DFT results

alpha-tin monoxide (No. 129), In-In pair (In$_\text{Sn}$–In$_\text{Sn}$) by r²SCAN -> transition level above valence band (0/-1) 0.22 eV, transition level above valence band (-1/-2) 0.38 eV